First-principles data

Compound; Symmetry; Functional; Remark; Result
Mo₅Ge₃ (101)/TaO₂ (100) interface; -; r²SCAN+rVV10; -; "ideal work of separation 2.17 J/m²; minimum atom–atom distance between film and substrate 2.03 Å; contact potential Vc -0.188 eV"
Ru (0001)/Mo₂C (010) interface; -; r²SCAN+rVV10; -; "ideal work of separation 5.12 J/m²; minimum atom–atom distance between film and substrate 2.07 Å; contact potential Vc 0.749 eV"
PuY₄Se₅; Immm; DFT (r2SCAN); -; "energy liberated by reaction with solid Al 0.65 eV per Al atom; first-step mass gain due to Al uptake 1.4 %"
orthorhombic TiLa₂O₅; -; DFT (r2SCAN); -; E_form -3.7 eV atom⁻¹
ZrB₁₂ (110)/ScPtSb (110) interface; -; r²SCAN+rVV10; this method failed a lab check: work of separation; ideal work of separation 2.53 J/m²
MoN (101̄1)/WC (101̄1) interface, coincidence cell 3; -; r²SCAN+rVV10; -; "ideal work of separation 6.48 J/m²; minimum atom–atom distance between film and substrate 2.10 Å; contact potential Vc -0.316 eV"
HoTl (100)/orthorhombic perovskite BaTiO₃ (100) stack; -; r²SCAN+rVV10 with HSE06 band edges; "this method failed a lab check: a barrier's change between two metals on one substrate; 4f levels left out"; "Ec − EF at the interface 0.159 eV; EF − Ev at the interface 3.36 eV"
bilayer with In2Se3-tet on top of PbBi₂Te₄; -; r²SCAN+rVV10; -; "interlayer binding energy 12.6 meV Å⁻²; interlayer spacing 3.58 Å; interfacial dipole step ΔV 3.8e-05 eV"